At the r2SCAN+U level, Fe$_4$GeO$_8$ in C2/m, no. 12 shows a total magnetic moment per atom of 0.00 μB/atom.

At the r2SCAN meta-GGA level, ZrCo$_8$Zn$_3$ in P3m1, no. 156 shows a total magnetic moment per atom of 1.04 μB/atom.

At the r2SCAN+U level, RbU$_2$O$_5$F in P4/mmm, no. 123 shows a total magnetic moment per atom of 0.00 μB/atom.

At the r2SCAN meta-GGA level, AmMg$_2$H$_6$ in P4/mmm, no. 123 shows a total magnetic moment per atom of 0.00 μB/atom.

According to r2SCAN+U, Sr$_2$CuO$_2$Cl$_2$ in I4/mmm, no. 139 has a total magnetic moment per atom of 0.00 μB/atom.

At the r2SCAN meta-GGA level, MnFe7 in I4/mmm shows a total magnetic moment per atom of 2.79 μB/atom.

At the r2SCAN meta-GGA level, ordered Ba$_{0.05}$Sr$_{0.95}$ in P4/mmm, no. 123 shows a total magnetic moment per atom of 0.19 μB/atom.

At the r2SCAN+U level, BaNpMoO6 in C2 shows a total magnetic moment per atom of 0.33 μB/atom.

At the r2SCAN meta-GGA level, NaAmTiO$_4$ in P2$_1$/m, no. 11 shows a total magnetic moment per atom of 0.86 μB/atom.

According to r2SCAN meta-GGA, YMg$_6$Ti in P4/mmm, no. 123 has a total magnetic moment per atom of 0.00 μB/atom.

According to r2SCAN meta-GGA, ordered Ni$_7$Ga$_{0.5}$Al$_{0.5}$ in P4/mmm, no. 123 has a total magnetic moment per atom of 0.52 μB/atom.

According to r2SCAN meta-GGA, Ti$_5$Co$_6$Al in Immm, no. 71 has a total magnetic moment per atom of 0.40 μB/atom.